compound, space group, theory, magnetic moment [μB/atom]
molybdenum manganese silicide (MoMnSi), #62, r²SCAN, 0.00
lanthanum indium oxide (La3InO6), #146, r²SCAN, 0.00